At the r2SCAN+rVV10 level, a Co atom (in C12H10Co2O6; bonded to 5 C and Co, and to Al of the surface; one of 2 alike) of reacted dicobalt hexacarbonyl tert-butylacetylene (rearranged) on clean Al(111) surface (coverage 0.91 × 10¹⁴ cm⁻²) (remark: other products may be lower) shows a Co-C bond length (min) of 1.74 Å, a longest Co–C bond length of 1.99 Å, a d(Co–Co) of 2.40 Å, an adsorbate–surface Co–Al bond length of 2.46 Å and a z coordinate relative to the highest non-hydrogen atom of the slab without adsorbate of 3.7 Å. At the r2SCAN+rVV10 level, a Co atom (bonded to 5 C and Co) of intact adsorbed dicobalt hexacarbonyl tert-butylacetylene on clean Ge(100)-p(2×2) surface with asymmetric dimers (coverage 0.78 × 10¹⁴ cm⁻²) (remark: partly dissociated, with a bond stretched by over 18%) shows a Co-C bond length (min) of 1.76 Å, a longest Co–C bond length of 2.03 Å, a d(Co–Co) of 2.49 Å and a z coordinate relative to the highest non-hydrogen atom of the slab without adsorbate of 3.3 Å. At the r2SCAN+rVV10 level, a Co atom (bonded to 4 C and Co) of intact adsorbed dicobalt hexacarbonyl tert-butylacetylene on pristine (010) facet of Pnma NiSi (smallest lattice constant b) (coverage 0.44 × 10¹⁴ cm⁻²) (remark: the thin slab distorts; the surface is metastable, as it has a lower form; partly dissociated, with a bond stretched by over 18%; a bond of the surface opens) shows a Co-C bond length (min) of 1.74 Å, a longest Co–C bond length of 2.03 Å, a d(Co–Co) of 2.61 Å and a z coordinate relative to the highest non-hydrogen atom of the slab without adsorbate of 2.5 Å.